DFT results

[r2SCAN meta-GGA] Ca2RhCu3 in R-3m, dilute Co solute (remark: it replaces Cu): solution energy referenced to the solute chemical potential at saturation = 0.44 eV, relaxation volume ΔV_rel = 0.3 Å³ per solute atom, magnetic moment of the solute atom = 1.8 μB
[r2SCAN meta-GGA] C54 TiGe₂ in Fddd, dilute Hf dopant (remark: it replaces Ti): solution energy referenced to the solute chemical potential at saturation = 0.38 eV, relaxation volume ΔV_rel = 5.9 Å³ per solute atom
[r2SCAN meta-GGA] β1-Cu3Al in Fm-3m, dilute Ge solute (remark: it replaces Al): solution energy referenced to the solute chemical potential at saturation = 0.34 eV, relaxation volume ΔV_rel = 1.4 Å³ per solute atom
[r2SCAN meta-GGA] TiFeP in Pnma, dilute F solute on P's site: solution energy referenced to the solute chemical potential at saturation = 3.51 eV, relaxation volume ΔV_rel = 2.7 Å³ per solute atom